DFT results

When tetragonal Pd8Sb (I4/mmm, tetragonal) is calculated with DFT-r2SCAN, the formation energy from the elements is -0.21 eV atom⁻¹.
When bobierrite (Mg3(PO4)2·8H2O) is calculated with r2SCAN+rVV10, the bulk modulus is 54 GPa.
We ran DFT-r2SCAN on tetragonal Cr4B (P4/mcc, tetragonal) and found that its formation energy from the elements is 0.27 eV atom⁻¹.
We ran DFT-r2SCAN on monoclinic TaN2 (C2/m, monoclinic) and found that its atomic volume is 14.9 Å^3/atom.